olivine-type Mg2GeS4, (100) facet, Mg-terminated, with 2 S beneath; DFT-r2SCAN; filled surface-state level above Ev: 0.40 eV; tensile surface stress τ averaged over in-plane directions: -1.3 N/m
NiBi2 (P-3m1); r2SCAN+rVV10; monolayer strain on release from the crystal: 1.0 %; centre-to-centre layer separation in the crystal: 5.38 angstrom; shortest interlayer contact distance d_min: 3.62 angstrom
BaGe2P2 (P42mc), V_Ba defect, site 2a at 0 0 0; r2SCAN with HSE06 band edges; transition level ε(0/-) measured from the VBM: 0.01 eV; transition level ε(0/-) measured down from the CBM: 1.24 eV; transition level ε(-/2-) measured from the VBM: 0.05 eV; transition level ε(-/2-) measured down from the CBM: 1.20 eV
Na2Ga2GeO6 (C2/m), F on O's site, site 8j at 0.22 0.16 0.69, in the growth that favours it most; r2SCAN with HSE06 band edges (remark: further charges may be stable); defect formation energy at mid-gap: 0.32 eV
zinc-blende aluminium arsenide, V_Al–C_As complex; DFT-r2SCAN (remark: C_As–v_Al can rearrange into a lower defect); transition level ε(-/2-) measured from the VBM: 0.82 eV; transition level ε(2-/3-) measured from the VBM: 1.11 eV
silicon diphosphate (SiP2O7) (P63/m), (10-10) facet, terminated by 2 O (out of P2O3), with P2O (out of P2O3) and 2 O beneath; DFT-r2SCAN; surface energy per unit area: 0.99 J m-2
GST-124 (GeSb2Te4) (R3m), V_Te defect, site 3a at 0 0 0.11, in the growth that favours it most; r2SCAN+rVV10 with HSE06 band edges (remark: further charges may be stable); formation energy (charge +2, Fermi level at VBM): 1.32 eV; formation energy (charge 0, Fermi level at VBM): 1.09 eV
In2O3 (Pbcn), interstitial O, in the growth that favours it most; r2SCAN with HSE06 band edges; defect formation energy at mid-gap: 3.01 eV
m-zirconium(IV) oxide, Sr_Zr–Mg_Zr complex; DFT-r2SCAN (remark: the host may rearrange around Mg_Zr–Sr_Zr(0); the host may rearrange around Sr_Zr(0)); binding energy of the complex (positive means attraction) for (Mg_Zr-Sr_Zr)^0 from Mg_Zr^0 + Sr_Zr^0: 0.95 eV
pyrochlore La2Hf2O7 (Fd-3m), La vacancy; r2SCAN with HSE06 band edges; emission linewidth at 300 K for electron capture by the -2 charge state: 0.71 eV
SnB2O3F2 (P31m), In on Sn's site; r2SCAN+rVV10 with HSE06 band edges; no-phonon line energy for electron trapping by the defect in charge state 0: 3.21 eV; relaxation energy E_rel (electron capture, initial charge 0): 1.26 eV; average phonon energy for electron capture in charge state 0: 71 meV; lower bound on the Huang–Rhys factor S for electron capture in charge state 0: 17.7; classical ΔEb for nonradiative electron capture at charge 0: 0.75 eV; luminescence band maximum for radiative capture of an electron by the defect with charge 0: 1.95 eV
CaCu2Sn2 (C2/m), (100) facet, Ca-terminated, with Sn beneath and, on the other side, Sn-terminated, with Cu beneath; DFT-r2SCAN; mean E_surf: 0.80 J m-2; mean surface stress (fxx + fyy)/2 (tension positive): -0.7 N/m
Co3CrO8 (C2/m); r2SCAN+U+rVV10; exfoliation energy normalised by in-plane area: 22.5 meV Å⁻²; energy cost per atom of exfoliating a layer: 52 meV/atom; IE (monolayer): 8.26 eV; χ (monolayer): 7.61 eV
Sc3Co2Si3 (Cmcm), (010) facet, terminated by 2 Sc, with 2 Si beneath; DFT-r2SCAN; surface energy per unit area: 1.36 J m-2
olivine-type Mg2SnSe4, (121) facet, terminated by Se (out of 3 Se), with 2 Se (out of 3 Se) and Se beneath; r2SCAN+rVV10; vertical relaxation of surface selenium (negative towards the centre of the slab): -0.19 angstrom
Ca2PdGa (R3m), neutral V_Ga defect, Ga-rich; r2SCAN+rVV10; formation energy before geometry optimization: 1.55 eV